Simulation summary

LAK on r2SCAN geometries run on amorphous oxide with a metal composition of In:Ga:Zn = 2:1:1, Ga atom (neighbours O at 1.80, 1.85, 1.89 and 1.93 Å; nearest metal In at 2.92 Å; 1.67 Å from the defect) at an O vacancy (charge +2; the missing O was bonded to 1 In and 2 Ga; nearest metals Ga at 1.7 Å, Ga at 2.2 Å, In at 2.3 Å, Zn at 3.1 Å and In at 3.3 Å) (remark: such values missed their lab check; a learned potential made the glass; includes a lasting rearrangement of the glass; the sign means little, as η is near 1) finished: quadrupole coupling C_Q of ⁷¹Ga = -20.7 MHz, field-gradient asymmetry η = 0.96
HSE06 run on Al7BN8 (Cm), Bi on Al's site, an ordered alloy, on the 4b site with 4 N neighbours at a mean 1.88 Å, with the pure elements as reservoirs (remark: not checked against measurements) finished: formation energy with Fermi level in mid gap = 7.15 eV, most stable charge with Fermi level in mid gap = 0.00 e, formation energy with Fermi level at valence band top (charge +2) = 3.44 eV, formation energy with Fermi level at valence band top (charge +1) = 5.16 eV, formation energy with Fermi level at valence band top (charge 0) = 7.15 eV, formation energy with Fermi level at valence band top (charge -1) = 11.53 eV
r2SCAN on r2SCAN+rVV10 geometries run on pristine TiN(100), Zr atom (in Cl3Zr; bonded to 3 Cl, and to N of the surface) of the adsorbed product of the step ZrCl4 → ZrCl3* + Cl*, 0.86 nm⁻² coverage (remark: the product may have lower forms) finished: Bader charge of Zr (ground state) = 1.93 e, Bader charge of Zr (with the core hole, counting its charge) = 1.56 e, adsorbate's gain of Bader electrons with the core hole (which overstates the charge transfer) = 1.26
PBEsol on HSE06 geometries run on rutile titanium dioxide, complex formed by Ga on the Ti site and Ga on the Ti site, charge -1, spin 1/2, about C2 symmetry, nucleus: Ti with 6 O at 1.82 to 2.16 Å, 2.16 Å from the atom with the most spin (remark: this charge is never the stable one) finished: isotropic ⁴⁷Ti hyperfine coupling a = 1.68 MHz, axial ⁴⁷Ti hyperfine coupling b (A∥ = a + 2b) = -0.14 MHz, quadrupole coupling eQVzz/h of ⁴⁷Ti = -6.84 MHz, net spin on the atom (in its Voronoi cell) = -0.018 electrons
rev-vdW-DF2//r2SCAN+rVV10 run on amorphous Si3N4 slab bearing 4.3 NH2 and 4.3 NH per square nanometer of surface, etch step (*N)SiF3 + HF(g) → *NH + SiF4(g) (HF breaking the last Si-N back bond, with a neighbouring group of the surface as the proton's relay; once the site has reacted with 2 HF), Si site with initial Si-F bond lengths of 1.57, 1.58 and 1.59 Å and Si-N of 1.68 Å, cleavage of the 1.68 Å bond, 1.16 nm² surface cell (remark: not checked against measurements; one patch of a glass that a learned potential made; one site of one small amorphous model; the reference surface relaxed to a lower form; the surface is metastable, as it has a lower form) finished: adsorption energy before reaction (negative if bound) = -0.80 eV, reaction energy (from the separated reactants to the separated products, at the best site found) = -0.80 eV
harmonic transition-state theory on optB88-vdW//rev-vdW-DF2 run on surface reaction Al(CH3CH(CH2)CH3)Cl(ads) → AlCl(ads) + CH3CH(CH2)CH3(ads) on aluminum-terminated Ni2Al3(10-11) (remark: the same calculation in rev-vdW-DF2 missed its lab check on barriers; the barrier may be too low, as DFT didn't follow the whole path) finished: log10 of the forward rate constant in s⁻¹ (200 °C) = 7.8, log10 of the forward rate constant in s⁻¹ (300 °C) = 8.6, log10 of the forward rate constant in s⁻¹ (400 °C) = 9.2, log10 of the backward rate constant in s⁻¹ (300 °C, per site at unit coverages) = 4.7
PBEsol run on single Zn atom adsorbed on Ru(0001) with a monolayer of H in the fcc hollow sites, before reaction with the surface (remark: the same calculation in r2SCAN+rVV10 missed its lab check) finished: binding energy against the free atom (positive if bound) = 0.69 eV
r2SCAN+rVV10 run on PtSSe (Se-Pt-S from the bottom) on ZrS2 bilayer sliding from AbC AcB to AbC BaC stacking, stacking sequence read from the bottom up, capital letters denote anions, lattice-matched by strain (remark: not checked against measurements) finished: lattice constant = 3.640 Å, biaxial strain of the ZrS2 layer = -1.01 %, biaxial strain of the PtSSe (Se-Pt-S from the bottom) layer = 0.92 %, magnitude of the electrostatic potential step across a lone PtSSe layer on this lattice = 0.736 V, change in the electrostatic potential step (vacuum above minus below) = -106.1 mV, switchable 2D polarization (half the magnitude of the change in the vertical dipole per area) = 0.470 pC/m